{"compound": "amorphous InGaZnO4", "system": "O atom (bonded to 1 In, 1 Ga and 1 Zn; 2.84 Å from the defect) at interstitial H (charge -1; as H on metal; nearest metals In at 1.8 Å, In at 2.0 Å, Ga at 2.7 Å, Zn at 2.7 Å and Zn at 3.0 Å)", "method": "HSE06 on r2SCAN geometries", "remark": "such values missed their lab check; a learned potential made the glass; usually not the lowest form at this charge; includes a lasting rearrangement of the glass", "¹⁷O NMR quadrupolar coupling parameter C_Q [MHz]": 4.91}